| Crystal | Case | Method | Remark | Result |
|---|---|---|---|---|
| normal Ge-O bond in the near-interface region of the GeO2/Ge(001) stack | 1.4 Å into the amorphous GeO2 from interface 1, total charge 0, reaction: among the atoms of Ge-O + H2O, a step that breaks Ge-O and O-H and forms Ge-O and O-H | hybrid DFT (HSE06) | one path at one site in one model; not checked against measurements | energy of the reaction-path starting point relative to the neutral site and H2O at infinite separation -0.01 eV; energy of the reaction-path end point relative to the neutral site and H2O at infinite separation 0.29 eV |
| a-Al2O3/a-SiO2 interface with a nearby oxygen vacancy | 0.9 Å into the amorphous SiO2 from interface 1, total charge 0, reaction: Si-Si + H2O → Si-OH + H-Si | hybrid DFT (HSE06) | one path at one site in one model; an end point may not be fully relaxed; not checked against measurements | energy of the reaction-path starting point relative to the neutral site and H2O at infinite separation -0.11 eV |